the gas-phase dissociation GeMe(OH)2⁻ → GeMe(OH) + OH⁻ was studied in ωB97M-V//ωB97X-D3(BJ) (remark: not checked against measurements), where its D(0 K) equals 2.85 eV.
A complex of the H interstitial and the O interstitial (H_i–O_i) in 4H-SiC in P63mc (4H polytype, charge +1, Cs symmetry, atom: the defect's O, with 1 C and 2 Si as neighbours) was studied in DFT (r2SCAN), where its highest single-atom vibrational wavenumber with all other atoms frozen equals 880 1/cm, its middle principal Einstein frequency of the atom with the rest of the lattice held fixed equals 675 1/cm and its Einstein wavenumber along the softest principal axis (all other atoms fixed) equals 315 1/cm.